With r2SCAN meta-GGA, we obtain for a Ga atom (bonded to 4 O at 1.82 to 1.86 Å) in amorphous InGaZnO4 (a-InGaZnO4) (quenched, defect-free, sample ID 4) (remark: such values missed their lab check; a learned potential made the glass) a ⁷¹Ga QCC (C_Q) of -11.7 MHz and an asymmetry parameter η of the electric field gradient tensor of 0.42.